Simulation summary

formula & symmetry & case & functional & remark & result \\
\hline
LaAlSeS & Pm & - & mBEEF & doubtful & effective mass of electrons 0.61 m_0 \\
ordered Cu$_{5}$Sn$_{0.5}$Ge$_{0.5}$ & C2/m & under an applied pressure of 6 GPa & PET-OMat-S (machine-learned potential) & - & min. optical phonon freq. at Γ (imag. as negative) 85.30 cm^-1 \\
In4Si3GeO14 & R-3m & - & r2SCAN & - & density 6.483 g cm⁻³; average nearest-neighbor distance 1.873 angstrom; lattice parameter a 6.666 angstrom; cell length c 16.78 angstrom; average distance from Si to its 6 nearest neighbors 1.795 angstrom; average distance from Ge to its 6 nearest neighbors 1.896 angstrom \\
K$_{2}$SrPb$_{2}$Se$_{4}$ & C2/m & - & PBEsol & - & shear modulus (VRH average) 8.53 GPa; Hill Young's modulus E$_{H}$ 22.32 GPa; ν$_{VRH}$ 0.308; speed of sound (longitudinal, polycrystalline) 2.443 km/s; polycrystalline shear wave velocity 1.287 km/s \\
HgZn$_{5}$Te$_{6}$ & C222 & - & r2SCAN & - & min. optical phonon freq. at Γ (imag. as negative) 33.92 cm^-1; average κ$_{L}$ at room temperature 3.719 W/(m·K); average lattice thermal conductivity of the isotopically pure crystal at room temperature 3.781 W/(m·K) \\
Ga2TeS & P63mc & +1.6% biaxial strain in the (0001) plane & MACE-MPA-0+D3(BJ) (machine-learned potential) & - & mean atomic volume 26.4 A^3/atom \\
Rb2TlI3 & Immm & -0.75% biaxial strain in the (001) plane & HISS+SOC & - & min. optical phonon freq. at Γ (imag. as negative) 20.04 cm^-1 \\
Ag$_{2}$In & C2/m & keeping the Mg$_{2}$In lattice & r2SCAN & - & density of states N(E) averaged over approximately E$_{F}$ ± 0.2 eV 0.329 states/eV per atom; Drude plasma energy ħω_p averaged over directions 7.572 eV; direction-averaged ρλ 11.02 10⁻¹⁶ Ω m² \\
beryllium selenate & I-4 & - & DD-PBE0 & - & calculated band gap 8.81 eV \\
ordered LaAl$_{0.5}$Ga$_{0.5}$ & Amm2 & - & MACE-MPA-0 (machine-learned potential) & doubtful: the cell is unstable against strain in DFT & shear modulus (VRH average) 15.36 GPa; Hill Young's modulus E$_{H}$ 40.42 GPa; ν$_{VRH}$ 0.316; speed of sound (longitudinal, polycrystalline) 3.241 km/s; polycrystalline shear wave velocity 1.682 km/s; elastic Debye temperature θ$_{D}$ 183.2 K \\
SrPt$_{2}$Ag$_{3}$ & P6/mmm & - & BEEF-vdW & - & mean atomic volume 21.4 A^3/atom \\
Al$_{4}$P$_{2}$AsSb & P3m1 & - & PET-OMat-S (machine-learned potential) & - & shear modulus (VRH average) 35.50 GPa; Hill Young's modulus E$_{H}$ 90.23 GPa; elastic constant C$_{11}$ 110.5 GPa; elastic constant C$_{12}$ 42.05 GPa; elastic constant C$_{13}$ 36.93 GPa; elastic constant C$_{33}$ 139.7 GPa \\